CaSc3N [Pm-3m]; r2SCAN; ΔHf -0.50 eV/atom